First-principles data

PBEsol ΔSCF on r²SCAN+rVV10 geometries run on bare NiSi(010), in the setting Pnma, whose b is the shortest axis, Nb atom (in Cl3Nb; bonded to 3 Cl, and to 4 Si and 4 Ni of the surface) of reacted NbCl5 (split into Cl3Nb (on Ni and Si), Cl (on Si) and Cl (on Ni and Si)), coverage 0.89 per nm² (remark: not checked against measurements; the thin slab distorts; the surface is metastable, as it has a lower form; other products may be lower; less sure for a transition metal in a compound) finished: work-function-corrected Nb 3d5/2 binding energy shift vs. Nb with 5 bonded Cl neighbours in NbCl5 vapour (Φ of the adsorbate-free surface added) = -5.97 eV